Task: estimate the rev-vdW-DF2 result for K₃LaBr₆(112̄0) (R3̄, rhombohedral) (8.2 Å thick film).
Answer: ionization potential (IP) 6.2 eV

Task: estimate the DFT (LDA) result for YInZnS3 (Cmcm).
Answer: calculated largest energy gap near the Fermi level 1.811 eV and calculated ε(lowest unoccupied) − ε(highest occupied) 1.811 eV

Task: estimate the HSEsol result for MgScAu₂(112̄0) (P6₃/mmc, hexagonal) (11.3 Å thick film).
Answer: density of states N(E) averaged over approximately EF ± 0.2 eV 0.544 states/eV per atom

Q: What does r2SCAN+rVV10 give for a neutral missing Mo atom (Va_Mo) (site 3 of 3) in Mo₃VSe₈ (Pmm2, orthorhombic) (24-atom supercell)?
A: The average outward relaxation of the first-neighbor shell around the defect is -0.018 Å and the largest host-atom relaxation distance is 0.027 Å.

Task: estimate the DFT-PBEsol result for BaLa₂O₂(101) (I4/mmm, tetragonal) (12.2 Å thick film).
Answer: vacuum work function 2.3 eV

Q: What does DFT-r2SCAN give for Sc₇GaN₈ (C2/m, monoclinic)?
A: The a is 13.82 Å, the unit-cell parameter b is 3.160 Å and the unit cell dimension c is 10.46 Å.

Task: estimate the PBEsol+DMFT result for AgCrTe₂(101̄0) (R3̄m, rhombohedral) (3.4 Å thick film).
Answer: largest screened d-shell local moment in the paramagnetic phase 4.199 μ_B and maximum instantaneous local moment of a d shell 4.305 μ_B

Q: What does DFT-r2SCAN give for Sb incorporated on the Pt sublattice (Sb_Pt) (site 3 of 4) in a sheet of Pt₄S₃Se₅ (1-in-12 replacement) (remark: doubtful)?
A: The vacuum work function is 4.5 eV.

Q: What does DFT-HSE06 give for Ba₅Au₂O₈ (I4/mmm, tetragonal)?
A: The a is 8.651 Å, the unit cell dimension c is 6.988 Å, the crystallographic density Dx is 7.675 g/cm^3, the mean NN distance is 2.259 Å and the average distance from Ba to its 8 nearest neighbors is 2.809 Å.

Q: What does DFT-HSE06 give for the (101) surface of Pt4GaSn (P4/mmm) (13.7 Å film)?
A: The calculated bandgap energy is 0.0 eV.

Task: estimate the rev-vdW-DF2 result for Fe incorporated on the W sublattice (Fe_W) (next to 6 S) in WSSe (P6̄m2, hexagonal) (1-in-8 replacement).
Answer: substitution energy 2.6 eV

Task: estimate the r2SCAN+D3(BJ)-ATM result for SnGe (P21).
Answer: mean atomic volume 26 Å³ per atom